According to r2SCAN meta-GGA, Al5N2P2Sb (space group R3m) (+1.5% axial strain in the [11-20] direction) (remark: doubtful) has a density of states within about 0.2 eV of the Fermi energy of 0.169 states/eV per atom.
At the r2SCAN meta-GGA level, Al2NiAg3La2 (space group P3m1) shows a density of states within about 0.2 eV of the Fermi energy of 0.700 states/eV per atom.